At the HSE06+SOC level, holes in ZnAlPSe (R3m) shows a Seebeck coefficient α for a doping density of 1e+18/cm³ at 600 K of 632 μV/K, a Seebeck coefficient α for a doping density of 1e+19/cm³ at 600 K of 435 μV/K, a Seebeck coefficient α for a doping density of 1e+20/cm³ at 600 K of 249 μV/K and a Seebeck coefficient α for a doping density of 1e+21/cm³ at 600 K of 108 μV/K.
At the HSE06+SOC level, n-type carriers in chalcopyrite silver gallium selenide shows a Seebeck coefficient α for a doping density of 1e+18/cm³ at 600 K of -317 μV/K, a Seebeck coefficient α for a doping density of 1e+19/cm³ at 600 K of -141 μV/K and a Seebeck coefficient α for a doping density of 1e+20/cm³ at 600 K of -44 μV/K.
According to HSE06+SOC, positive charge carriers (holes) in La2O(CN2)2 (C2/c) has a Seebeck coefficient α for a doping density of 1e+18/cm³ at 600 K of 758 μV/K, a Seebeck coefficient α for a doping density of 1e+19/cm³ at 600 K of 560 μV/K, a Seebeck coefficient α for a doping density of 1e+20/cm³ at 600 K of 362 μV/K and a Seebeck coefficient α for a doping density of 1e+21/cm³ at 600 K of 171 μV/K.
According to HSE06+SOC, positive charge carriers (holes) in CaZnOSe (P63mc) has a Seebeck coefficient α for a doping density of 1e+18/cm³ at 600 K of 557 μV/K, a Seebeck coefficient α for a doping density of 1e+19/cm³ at 600 K of 362 μV/K, a Seebeck coefficient α for a doping density of 1e+20/cm³ at 600 K of 186 μV/K and a Seebeck coefficient α for a doping density of 1e+21/cm³ at 600 K of 82 μV/K.
According to HSE06+SOC, n-type carriers in GeAsP (P21) has a Seebeck coefficient α for a doping density of 1e+18/cm³ at 600 K of -535 μV/K, a Seebeck coefficient α for a doping density of 1e+19/cm³ at 600 K of -339 μV/K, a Seebeck coefficient α for a doping density of 1e+20/cm³ at 600 K of -160 μV/K and a Seebeck coefficient α for a doping density of 1e+21/cm³ at 600 K of -58 μV/K.
According to r²SCAN+SOC, positive charge carriers (holes) in Bi4Ta2O11 (P-1) (remark: The holes are so heavy that they may hop rather than move in bands, which the calculation assumes) has a Seebeck coefficient α for a doping density of 1e+18/cm³ at 600 K of 758 μV/K, a Seebeck coefficient α for a doping density of 1e+19/cm³ at 600 K of 559 μV/K, a Seebeck coefficient α for a doping density of 1e+20/cm³ at 600 K of 361 μV/K and a Seebeck coefficient α for a doping density of 1e+21/cm³ at 600 K of 161 μV/K.
At the HSE06+SOC level, n-type carriers in CuScAs2O7 (C2) shows a Seebeck coefficient α for a doping density of 1e+18/cm³ at 600 K of -484 μV/K, a Seebeck coefficient α for a doping density of 1e+19/cm³ at 600 K of -289 μV/K and a Seebeck coefficient α for a doping density of 1e+20/cm³ at 600 K of -117 μV/K.
According to HSE06+SOC, positive charge carriers (holes) in magnesium metagermanate (MgGeO3) (P21/m) has a Seebeck coefficient α for a doping density of 1e+18/cm³ at 600 K of 846 μV/K, a Seebeck coefficient α for a doping density of 1e+19/cm³ at 600 K of 648 μV/K, a Seebeck coefficient α for a doping density of 1e+20/cm³ at 600 K of 450 μV/K and a Seebeck coefficient α for a doping density of 1e+21/cm³ at 600 K of 254 μV/K.